We ran PBEsol on the (010) face of Al₂NiCo (Pmc2₁) (4.9 Å film) and found that its D(E) averaged from about 0.2 eV below to about 0.2 eV above E_F is 0.474 states/eV per atom. We ran LDA on the (010) surface of CoTe2 (Pnnm) (18.6 Å film) and found that its D(E) averaged from about 0.2 eV below to about 0.2 eV above E_F is 0.575 states/eV per atom. When a (0001)-oriented slab of scandium oxide (Sc₂O₃) (about 7 Å thick, with S for the outermost O) is calculated with rSCAN, the D(E) averaged from about 0.2 eV below to about 0.2 eV above E_F is 0.129 states/eV per atom. When the (100) surface of Pt2Si (I4/mmm) (7.9 Å film) is calculated with PBE, the D(E) averaged from about 0.2 eV below to about 0.2 eV above E_F is 0.556 states/eV per atom. We ran PBE on HfNbAlC (P-3m1) and found that its D(E) averaged from about 0.2 eV below to about 0.2 eV above E_F is 0.319 states/eV per atom, its G_H is 112.3 GPa, its Young's modulus E in the Hill approximation is 270.4 GPa, its single-crystal elastic constant C11 is 302.8 GPa, its single-crystal elastic constant C12 is 74.00 GPa and its single-crystal elastic constant C13 is 86.90 GPa. When the (010) surface of Ag2CuSn (P21/m) (9.3 Å film) is calculated with PBE, the D(E) averaged from about 0.2 eV below to about 0.2 eV above E_F is 0.278 states/eV per atom. When rutile iridium oxide is calculated with LDA, the D(E) averaged from about 0.2 eV below to about 0.2 eV above E_F is 0.447 states/eV per atom. When a freestanding sheet of Nb₂PdS₆ (C2/m) (1 layer) is calculated with rev-vdW-DF2, the D(E) averaged from about 0.2 eV below to about 0.2 eV above E_F is 0.171 states/eV per atom. When delafossite CoPdO₂ is calculated with LDA (remark: doubtful), the D(E) averaged from about 0.2 eV below to about 0.2 eV above E_F is 0.148 states/eV per atom. When a freestanding sheet of TaBiSe₄ (Cm) (1 layer) is calculated with LDA, the D(E) averaged from about 0.2 eV below to about 0.2 eV above E_F is 0.278 states/eV per atom. We ran LDA on a freestanding sheet of TiGePTe₂ (R3m) (3 layers) and found that its D(E) averaged from about 0.2 eV below to about 0.2 eV above E_F is 0.440 states/eV per atom. When the (110) surface of RhPt (P4/mmm) (7.7 Å film) is calculated with LDA, the D(E) averaged from about 0.2 eV below to about 0.2 eV above E_F is 1.628 states/eV per atom. We ran revPBE on the (100) face of rutile vanadium dioxide (11.3 Å film) and found that its D(E) averaged from about 0.2 eV below to about 0.2 eV above E_F is 0.650 states/eV per atom. When the (101̄0) face of CuAl (R3̄m) (7.1 Å film) is calculated with AM05, the D(E) averaged from about 0.2 eV below to about 0.2 eV above E_F is 0.271 states/eV per atom. We ran r2SCAN on the (110) surface of VWSi4 (C2/m) (5.9 Å film) and found that its D(E) averaged from about 0.2 eV below to about 0.2 eV above E_F is 0.603 states/eV per atom. We ran PBEsol on the (001) face of Al₂CuMg (Cmcm) (3.6 Å film) and found that its D(E) averaged from about 0.2 eV below to about 0.2 eV above E_F is 0.806 states/eV per atom. We ran PBEsol on a (0001)-oriented slab of Sn₂Cr (about 7 Å thick, with Mo for the outermost Cr) and found that its D(E) averaged from about 0.2 eV below to about 0.2 eV above E_F is 0.848 states/eV per atom and its maximum site-projected spin moment is 2.976 μ_B. We ran LDA on the (0001) face of C40 niobium disilicide (10.9 Å film) and found that its D(E) averaged from about 0.2 eV below to about 0.2 eV above E_F is 0.754 states/eV per atom. We ran PBEsol on a freestanding sheet of 6R-tantalum disulfide (R3m) (1 layer) and found that its D(E) averaged from about 0.2 eV below to about 0.2 eV above E_F is 0.493 states/eV per atom. We ran PBE on the (001) surface of rock-salt ScSb (Fm-3m) (17.6 Å film) and found that its D(E) averaged from about 0.2 eV below to about 0.2 eV above E_F is 0.181 states/eV per atom. We ran PBEsol on GaTaAs (C2) and found that its D(E) averaged from about 0.2 eV below to about 0.2 eV above E_F is 0.429 states/eV per atom. When the (001) face of MnP-type nickel monosilicide (5.5 Å film) is calculated with revPBE, the D(E) averaged from about 0.2 eV below to about 0.2 eV above E_F is 0.574 states/eV per atom. When the (010) surface of Ni3AgZn4 (Cmmm) (18.0 Å film) is calculated with LDA, the D(E) averaged from about 0.2 eV below to about 0.2 eV above E_F is 0.425 states/eV per atom. We ran PBEsol on a (110)-oriented slab of PdNbY (about 9 Å thick, with Au for the outermost Pd) and found that its D(E) averaged from about 0.2 eV below to about 0.2 eV above E_F is 1.263 states/eV per atom.